Computed values

At the DD-r2SCAN level, the O self-interstitial in A-La2O3 (net magnetization 0 μB (q = 0), 1 μB (q = -1), metastable geometry for q = -1) (remark: one charge is never the lowest (negative U); from an extrapolated curve; such values missed their lab check) shows a reorganization energy in charge state -1, from the optimized geometry of charge state 0 of 1.02 eV and a Huang–Rhys factor S for relaxation in charge state -1 from the geometry of charge state 0 of 31.
At the rev-vdW-DF2 level, AlH(CH3) on Al-terminated γ-TiAl(110) with 17.5 F nm⁻² preadsorbed (surface cell area 1.37 nm²) (remark: the surface itself rearranges; the layer rearranges into a lower form than its reference; the search may have missed a lower arrangement of the layer; may include a further rebuilding of the surface) shows a d(Al–C) in the adsorbate of 1.94 Å, a d(C–H) in the adsorbate of 1.10 Å and a d(Al–H) in the adsorbate of 1.58 Å.
At the r2SCAN+rVV10 level, a free-standing (001) slab of monoclinic (P21/c) HfO2 with 6 cation layers (2×1 cell, bare, doped with 1 N for O and 1 F for O per 53 Å² cell, dopants in the outermost cation layer) (remark: not checked against measurements) shows a N doping energy relative to HF and NH3 as reactants and H2O as product of 1.064 eV per N and a change in the vacuum level difference across the slab relative to the undoped slab (surface closer to the dopants minus surface farther away) of -0.52 eV.
According to DFT-LDA, Ba-doped polar orthorhombic HfO2 (Pca2₁) with Ba on 6.25% of cation sites and charge-compensating vacancies on 3.12% of O sites ((111) film with εxx = εyy = 0% in the film plane, one Hf30Ba2O62 SQS supercell, homogeneous reversal via space group Pbcm, O atoms traversing the cation planes) (remark: not checked against measurements) has a transition-state energy for polarization switching, relative to the initial polar state of 136.5 meV per formula unit, an E_reversed − E_initial (dopants fixed in place) of 0.0 meV per formula unit and a spontaneous polarisation along c, taken as half the switched charge of 61.0 μC/cm².